Formula & Symmetry & System & Functional & Remark & Result \\
\hline
ordered In$_{0.4}$Ga$_{0.6}$N & R3m, No. 160 & uniaxially strained by +1% along [11-20], zero transverse strain & GFN1-xTB (tight binding) & - & energy relative to the unstrained cell 0.646 meV/atom; uniaxial stress, positive in tension 1.424 GPa \\
Ca3Y & P4/nmm & - & DFT-PBEsol & - & volume 37.7 Å³/atom \\
Zr$_{4}$Pd$_{5}$In & P4/mmm, No. 123 & ε_[110] = +1%, uniaxial & r2SCAN+D3(BJ) & - & density of states within about 0.2 eV of the Fermi level 0.910 states/eV per atom \\
Lu$_{2}$Ge$_{2}$O$_{7}$ & P4$_{3}$2$_{1}$2, No. 96 & - & vdW-DF-cx & - & computed smallest direct gap 3.785 eV \\
Ca$_{2}$ZnNSb & P2$_{1}$/m, No. 11 & - & DFT-HSE06 & - & computed band gap 0.87 eV \\
InAlS$_{3}$ & R3c, No. 161 & - & DFT-PBEsol & - & bulk modulus 88 GPa \\
WPt$_{5}$ & P4/mmm, No. 123 & - & DFT-PBEsol & - & formation energy -0.16 eV/atom \\
Mn$_{3}$Sn & P6$_{3}$/mmc, No. 194 & - & MS-PBEl & - & computed band gap 0.00 eV \\
ordered TaSe$_{0.25}$S$_{2.75}$ & Pm, No. 6 & -2% biaxial strain parallel to (010) & rev-vdW-DF2 & - & volume 18.2 Å³/atom \\
Re$_{4}$Fe$_{2}$PtNi$_{3}$ & P4mm, No. 99 & - & DFT-PBEsol & - & density of states within about 0.2 eV of the Fermi level 1.023 states/eV per atom; spin polarisation near the Fermi level 8.53 %; largest spin moment on one atom 1.998 μB \\
SnReTe4 & C2/m & - & DFT-PBEsol & doubtful: it includes the strain energy of another functional's geometry & formation energy 0.11 eV/atom \\
Ba$_{2}$FeTaO$_{6}$ & Fm-3m, No. 225 & 120° spiral spin structure & DFT-HSE06 & - & largest spin moment on one atom 4.233 μB; energy relative to the parallel start -7.682 meV per Fe atom \\